formula; symmetry; functional; calculated minimum vertical gap between the valence and conduction bands [eV]
ScAs3S6; P21; r2SCAN+rVV10; 0.64
triclinic P2O2Te; P1, no. 1; r2SCAN+rVV10; 0.55
tetragonal Al2GaNaAs2Se2; P-4m2, no. 115; hybrid DFT (HSE06); 2.14
triclinic MoCu3O6; P-1, no. 2; DFT (r2SCAN); 0.99
monoclinic HfAl2Se5; P21/m, no. 11; r2SCAN+rVV10; 0.50
orthorhombic TaZrSc2N5; Cmcm, no. 63; DFT (r2SCAN); 0.40
rhombohedral CrAlSc3N5; R3m, no. 160; DFT (r2SCAN); 1.22
monoclinic HgCu4Si2Te7; C2, no. 5; r2SCAN+rVV10; 0.58